Calculated properties

compound, space group, theory, total magnetic moment per atom [μB per atom]
InNbO3, C2/m, DFT (r2SCAN), 0.00